Simulation summary

According to r²SCAN, Ti2Ta3B6 (Cmmm) has an ε_2^inter(0.5 eV) of 50, an ε_2^inter(0.75 eV) of 43, an ε_2^inter(1 eV) of 36, an ε_2^inter(1.25 eV) of 30, an ε_2^inter(1.5 eV) of 29 and an ε_2^inter(2 eV) of 22.
According to r²SCAN, La2Pd3GaAs4 (P-4m2) has an ε_2^inter(0.5 eV) of 73, an ε_2^inter(0.75 eV) of 42, an ε_2^inter(1 eV) of 24, an ε_2^inter(1.25 eV) of 18, an ε_2^inter(1.5 eV) of 20 and an ε_2^inter(2 eV) of 17.
According to r2SCAN+rVV10, Rb2La2PaS6 (C2/m) has a Pa–S nearest-neighbor distance of 2.74 Å, a La–S nearest-neighbor distance of 2.88 Å and a Rb–S nearest-neighbor distance of 3.36 Å.
At the r2SCAN+rVV10 level, ordered Y2BiAs0.5P0.5 (P2/m) shows a principal EFG component V_zz at the As site of -1.53 ×10²¹ V/m², an EFG asymmetry parameter η at the As site of 0.29, a magnitude of the As quadrupole coupling constant of 11.5 MHz, a highest zero-field quadrupole resonance frequency of the As nuclei of 5.82 MHz, a principal EFG component V_zz at the P site of -0.65 ×10²¹ V/m² and an EFG asymmetry parameter η at the P site of 0.31.
According to r2SCAN+U, LiAc2MnO6 (Fm-3m) has an atomic volume of 11.9 Å^3/atom.
According to r²SCAN, BaCa2LaAg4 (R-3m) has a C11 of 64.1 GPa, a C12 of 27.6 GPa, a C13 of 27.2 GPa, a C33 of 33.9 GPa, a C44 of 16.6 GPa and a C14 of -2.5 GPa.
According to r2SCAN+rVV10, K3Ho3NpS8 (R-3m) has an effective mass of electrons in the (001) plane of 2.9 m_e.
According to r2SCAN+U, K2NiRhF6 (I4/mmm) has a saturation magnetization of 0.083 T.
According to r²SCAN, BaCuAs2O7 (P21/c) has a C11 of 59.9 GPa, a C12 of 44.0 GPa, a C13 of 42.3 GPa, a C22 of 128 GPa, a C23 of 44.2 GPa and a C33 of 96.8 GPa.
At the r²SCAN level, ScIn2Sn (P4/mmm) shows a shortest In–In distance of 3.11 Å and a Sc–Sn nearest-neighbor distance of 3.11 Å.
According to r2SCAN+U, MgMn2(PO4)2 (C2/c) has a mean net atomic charge of Mg from Bader analysis of 1.79 e, a mean net atomic charge of Mn from Bader analysis of 1.58 e, a mean net atomic charge of P from Bader analysis of 3.87 e and a mean net atomic charge of O from Bader analysis of -1.59 e.
At the r²SCAN level, burpalite (Na2CaZrSi2O7F2) shows a Si–O nearest-neighbor distance of 1.59 Å, a Zr–O nearest-neighbor distance of 2.07 Å, a Zr–F nearest-neighbor distance of 2.10 Å, a Ca–F nearest-neighbor distance of 2.17 Å and a Na–F nearest-neighbor distance of 2.20 Å.
At the r²SCAN level, Y2Au4GaAl3 (P-4m2) shows a worst-axis ρ_0λ of 19.9 ×10⁻¹⁶ Ω m².
At the r²SCAN level, U3Ga5 (Cmcm) shows a 6d orbital population per U atom (occupied states) of 2.8, a uranium 6d band centre (filled states only, Fermi level at zero) of -2.33 eV, a 5f orbital population per U atom (occupied states) of 2.8, a uranium 5f band centre (filled states only, Fermi level at zero) of -0.61 eV, a 4s orbital population per Ga atom (occupied states) of 1.0 and a gallium 4s band centre (filled states only, Fermi level at zero) of -6.00 eV.
According to r²SCAN, ScRh4PdGa2 (P4/mmm) has an ε_2^inter(0.5 eV) of 45, an ε_2^inter(0.75 eV) of 36, an ε_2^inter(1 eV) of 40, an ε_2^inter(1.25 eV) of 34, an ε_2^inter(1.5 eV) of 30 and an ε_2^inter(2 eV) of 24.
At the r²SCAN level, BiNbNiSe3 (P21/m) shows a density of states at the Fermi level with spin-orbit coupling of 0.40 per eV per atom.
At the r²SCAN level, Rh3P2 (P-4m2) shows an ε_2^inter(3 eV) of 20 and an ε_2^inter(5 eV) of 9.5.
At the r2SCAN + SOC level, NaTaS3 (C2/c) shows a valence-band spin-splitting energy of 0.00 meV, a valence-band linear Rashba/Dresselhaus spin-splitting coefficient of 0.00 eV Å, a magnitude of the conduction-band spin splitting of 0.00 meV and a coefficient α of the linear-in-k spin splitting in the conduction band of 0.00 eV Å.
At the r²SCAN level, SrNiPdIn5 (Imm2) shows a bandwidth of hyperbolic dispersion of 0.00 eV and an average interband contribution to Im(ε) in the 800–2500 nm range of 42.
According to r2SCAN+rVV10 shifted to the HSE06 gap, Tl3SmBi2Se6 (C2/m) has a static refractive index n(0) of 3.47, an ε_inf of 12.1, an index of refraction at 589 nm of 4.59, a Δn (long-wavelength limit) of 0.062, a birefringence at a wavelength of 589 nm of 0.212 and a direct absorption onset at α = 1 μm⁻¹ of 1.88 eV.
According to r2SCAN+U, BaFeO3 (P63/mmc) has a Fermi-level DOS projected onto Ba 5d orbitals (per eV per Ba atom) of 0.008, a Fermi-level DOS projected onto Fe 3d orbitals (per eV per Fe atom) of 0.091 and a Fermi-level DOS projected onto O 2p orbitals (per eV per O atom) of 0.091.
According to r2SCAN+rVV10 shifted to the HSE06 gap, YAuGeTe3 (P21/m) has a n (λ = 589 nm, E at 48° to a) of 4.24, a RI at 589 nm (along b) of 5.09 and an index of refraction at 589 nm for light polarized 32° from the c-axis of 5.32.
According to r2SCAN+rVV10, K2LiAsI6 (R-3) has an E above hull of 43 meV/atom, a cohesive energy of 2.51 eV/atom, a crystal density of 4.16 g cm⁻³ and a DFT+SOC formation energy of -0.975 eV/atom.
At the r2SCAN+U level, YCrIrO6 (P-31c) shows a shear modulus G of 66.3 GPa, an elastic modulus of 175 GPa, a ν of 0.32, a crystal density of 6.57 g cm⁻³, a bulk modulus B of 157 GPa and a universal anisotropy index A^U of 0.49.
According to r2SCAN+U, Bi2FePd3O8 (P-1) has a principal EFG component V_zz at the Bi site of -30.4 ×10²¹ V/m², an EFG asymmetry parameter η at the Bi site of 0.60, a magnitude of the Bi quadrupole coupling constant of 310 MHz, a highest zero-field quadrupole resonance frequency of the Bi nuclei of 50.2 MHz, a principal EFG component V_zz at the Fe site of 4.83 ×10²¹ V/m² and an EFG asymmetry parameter η at the Fe site of 0.65.
At the r²SCAN level, NbFe2Ni (P4/mmm) shows a plasma energy of 4.33 eV, a √⟨v_F²⟩ of 4.37 ×10⁵ m/s, an electrical resistivity times electron MFP of 12.5 ×10⁻¹⁶ Ω m², a lowest free-carrier plasma energy of 4.25 eV, an ω_p,max of 4.48 eV and an electrical resistivity times electron mean free path (ρ·λ) for transport along the best axis of 10.9 ×10⁻¹⁶ Ω m².
According to r²SCAN, PdPtCu4 (Cmcm) has an ε_2^inter(3 eV) of 11 and an ε_2^inter(5 eV) of 5.4.
According to r2SCAN+rVV10, RbGaAl2Br8 (R-3) has an E above hull of 9 meV/atom, a cohesive energy of 3.24 eV/atom and a crystal density of 3.60 g cm⁻³.
At the r2SCAN shifted to the HSE06 gap level, Bi2WO6 (Cmc21) shows a static refractive index n(0) of 2.34, an ε_inf of 5.50, an index of refraction at 589 nm of 2.43, a Δn (long-wavelength limit) of 0.025, a birefringence at a wavelength of 589 nm of 0.033 and a reciprocal dispersive power of 23.
According to r²SCAN, Y3Mn3S8 (R-3m) has a worst-axis ρ_0λ of 153 ×10⁻¹⁶ Ω m² and a transport spin polarization of 100 %.
According to r²SCAN, VNi2Pt8 (C2/m) has an atomic volume of 14.4 Å^3/atom.
According to r²SCAN, MgGa5 (P-62m) has a bandwidth of hyperbolic dispersion of 0.00 eV and an average interband contribution to Im(ε) in the 800–2500 nm range of 97.